First-principles data

compound & symmetry & system & functional & remark & result \\
\hline
MnCu2O5 & C2/m & neutral antisite Cu on the Mn sublattice (Cu_{Mn}), 32-atom simulation cell & HSE06 & - & D(E) averaged from about 0.4 eV below to about 0.4 eV above EF 0.207 states/eV per atom \\
Hf2Nb2TaTi3C8 & P1 & - & HSE06 & - & D(E) averaged from about 0.4 eV below to about 0.4 eV above EF 0.207 states/eV per atom \\
In3Al4P4Sb3 & R3m & neutral Al monovacancy (V_{Al}) (site 2 of 4), 42-atom simulation cell & r2SCAN & - & D(E) averaged from about 0.4 eV below to about 0.4 eV above EF 0.165 states/eV per atom \\
Y3IrNi2Al3 & P-62m & - & OFR2 & - & D(E) averaged from about 0.4 eV below to about 0.4 eV above EF 0.764 states/eV per atom \\
Mn4GeS8 & R-3m & - & PBEsol & - & D(E) averaged from about 0.4 eV below to about 0.4 eV above EF 0.486 states/eV per atom; DOS spin polarization near EF -47.83 %; maximum atom-resolved spin moment 3.142 μ_B \\
Rb2OsF6 & Fm-3m & neutral F monovacancy (V_{F}), 36-atom simulation cell & r2SCAN & doubtful: the cells may differ in a second way, such as a distortion that only some of them made, so their differences needn't come from the stated change & D(E) averaged from about 0.4 eV below to about 0.4 eV above EF 0.299 states/eV per atom \\
ZrTi3Fe4 & P4/mmm & neutral antisite Fe on the Ti sublattice (Fe_{Ti}) (site 3 of 3), 32-atom simulation cell & optPBE-vdW & - & D(E) averaged from about 0.4 eV below to about 0.4 eV above EF 0.539 states/eV per atom; DOS spin polarization near EF 10.76 %; net spin magnetisation per cell 4.755 μ_B; maximum atom-resolved spin moment 2.811 μ_B \\
Cu8Al3 & C2/m & - & vdW-DF3-opt2 & - & D(E) averaged from about 0.4 eV below to about 0.4 eV above EF 0.274 states/eV per atom \\
Ni4Cu3Al & Pmm2 & - & r2SCAN & - & D(E) averaged from about 0.4 eV below to about 0.4 eV above EF 0.753 states/eV per atom \\
HfZr3STe7 & P3m1 & Y at the Hf position (Y_{Hf}), substituted fraction x = 1/4 & rVV10 & - & D(E) averaged from about 0.4 eV below to about 0.4 eV above EF 0.288 states/eV per atom \\
MoIr5 & Amm2 & - & HSE06 & - & D(E) averaged from about 0.4 eV below to about 0.4 eV above EF 0.601 states/eV per atom \\
WRhPt3Ni & Cmcm & - & AM05 & - & D(E) averaged from about 0.4 eV below to about 0.4 eV above EF 1.090 states/eV per atom \\
ZrV2SnSe8 & P2/m & Hf at the vanadium position (Hf_{V}) (site 1 of 2), substituted fraction x = 1/4 & LDA & - & D(E) averaged from about 0.4 eV below to about 0.4 eV above EF 0.512 states/eV per atom; DOS spin polarization near EF 50.88 %; net spin magnetisation per cell 2.759 μ_B; maximum atom-resolved spin moment 1.429 μ_B \\
Ti6FeGe2 & P-62m & neutral Fe-on-Ge antisite, 27-atom cell & LDA & - & D(E) averaged from about 0.4 eV below to about 0.4 eV above EF 1.158 states/eV per atom; DOS spin polarization near EF 2.23 %; net spin magnetisation per cell 1.325 μ_B; maximum atom-resolved spin moment 1.456 μ_B \\
Mg7Sb & P-6m2 & neutral Mg monovacancy (V_{Mg}) (site 3 of 3), 48-atom simulation cell & OFR2 & doubtful & D(E) averaged from about 0.4 eV below to about 0.4 eV above EF 0.423 states/eV per atom \\
NiPtSi4 & P4/mmm & - & r2SCAN & - & D(E) averaged from about 0.4 eV below to about 0.4 eV above EF 0.257 states/eV per atom; E_mix (ref. NiSi2 and PtSi2, both Fm-3m) 29.45 meV/atom \\
Hf2AlGe4 & P-4m2 & - & HISS & - & D(E) averaged from about 0.4 eV below to about 0.4 eV above EF 0.223 states/eV per atom; G_VRH 64.19 GPa; VRH Young's modulus 162.1 GPa; c11 183.9 GPa; c12 106.1 GPa; c13 79.36 GPa \\
NbZn2Ga & P4/mmm & - & rev-vdW-DF2 & - & D(E) averaged from about 0.4 eV below to about 0.4 eV above EF 0.234 states/eV per atom \\
Mn2Sb2O7 (manganese pyroantimonate) & Fd-3m & neutral antisite Sb on the Mn sublattice (Sb_{Mn}), 44-atom simulation cell & PBEsol & not the ground state & D(E) averaged from about 0.4 eV below to about 0.4 eV above EF 0.055 states/eV per atom; DOS spin polarization near EF -4.67 %; net spin magnetisation per cell 34.9 μ_B; maximum atom-resolved spin moment 4.399 μ_B \\
Ta3Nb2CN4 & P3m1 & neutral C monovacancy (V_{C}), 40-atom simulation cell & PBEsol & - & D(E) averaged from about 0.4 eV below to about 0.4 eV above EF 0.256 states/eV per atom \\
Ta3MoGa2C2 & P3m1 & Ge substituting for Ga (next to 6 Ga and 6 Ta), 1 in 8 & PBEsol & - & D(E) averaged from about 0.4 eV below to about 0.4 eV above EF 0.424 states/eV per atom \\
Zr8NO2 & P-3m1 & - & LDA & - & D(E) averaged from about 0.4 eV below to about 0.4 eV above EF 0.786 states/eV per atom \\
Nb3Te & Pm-3n & Al substituting for Nb, 1 in 24 & PBEsol & - & D(E) averaged from about 0.4 eV below to about 0.4 eV above EF 0.558 states/eV per atom \\
TiMo2Si2C5 & P3m1 & neutral C monovacancy (V_{C}) (site 1 of 5), 40-atom simulation cell & OFR2 & - & D(E) averaged from about 0.4 eV below to about 0.4 eV above EF 0.507 states/eV per atom \\
RuPtAl4 & R-3m & Si at the Al position (Si_{Al}) (4-fold site), substituted fraction x = 1/16 & HSE06 & - & D(E) averaged from about 0.4 eV below to about 0.4 eV above EF 0.334 states/eV per atom \\
SrCa2LaIr & P2/m & Pt substituting for Ir, 1 in 6 & HSE06 & - & D(E) averaged from about 0.4 eV below to about 0.4 eV above EF 0.605 states/eV per atom \\
Ta5Pd & P-1 & - & PBEsol & - & D(E) averaged from about 0.4 eV below to about 0.4 eV above EF 0.769 states/eV per atom; G_VRH 70.41 GPa; VRH Young's modulus 190.5 GPa; Voigt-Reuss-Hill Poisson ratio ν_VRH 0.353; polycrystalline longitudinal elastic wave velocity vl 4.354 km/s; speed of sound (shear waves, polycrystal) 2.077 km/s \\
Sr2AuCu3As4 & P-4m2 & Al at the As position (Al_{As}) (site 1 of 3), substituted fraction x = 1/16 & AM05 & - & D(E) averaged from about 0.4 eV below to about 0.4 eV above EF 0.327 states/eV per atom \\
IrRuNi6Ge2Si6 & R3 & - & r2SCAN & - & D(E) averaged from about 0.4 eV below to about 0.4 eV above EF 0.312 states/eV per atom; E_mix (ref. RuNi3GeSi3 and IrNi3GeSi3, both R3) -2.637 meV/atom \\
HfTi6Sn4 & R-3m & - & HSE06 & - & D(E) averaged from about 0.4 eV below to about 0.4 eV above EF 0.713 states/eV per atom \\
HfTiTe4 & Imma & Sc at the Hf position (Sc_{Hf}), substituted fraction x = 1/4 & HSE06 & - & D(E) averaged from about 0.4 eV below to about 0.4 eV above EF 0.182 states/eV per atom \\
NbCrN & P4/nmm & P substituting for N, 1 in 8 & optB88-vdW & - & D(E) averaged from about 0.4 eV below to about 0.4 eV above EF 0.421 states/eV per atom \\